Computed values

formula & symmetry & functional & E − E(Cmc21) [meV/atom] \\
\hline
SiSe & Fm-3m & r2SCAN+rVV10 & 457.0 \\